{"compound": "OH-terminated amorphous Ta2O5 (4.7 OH nm⁻²)", "system": "reaction Ru(acac)2(CO)2 → Ru(acac)(CO)2* + acac* (Ru(acac)2(CO)2 = bis(acetylacetonato)dicarbonylruthenium), 1.27 nm² cell, gas at 10 Pa", "method": "transition-state theory on ωB97M-V//r²SCAN+rVV10", "remark": "r2SCAN+rVV10 missed its lab check on sticking probabilities; crowded by its periodic images; from a constrained structure, not a true saddle; one patch of a glass that a learned potential made; the slab has a lower form; with estimated vibrations", "log10 of the rate constant of the reaction from the adsorbed state in s⁻¹ (250 °C)": -7.7}
{"compound": "bare Mo(110)", "system": "reaction OctSH → C8H17S* + H* (by C-H scission; OctSH = 1-octanethiol), 1.54 nm² cell, gas at 10 Pa", "method": "transition-state theory on optB88-vdW//r²SCAN+rVV10", "remark": "r2SCAN+rVV10 missed its lab check on sticking probabilities; with estimated vibrations", "log10 of the rate constant of the reaction from the adsorbed state in s⁻¹ (250 °C)": 5.0}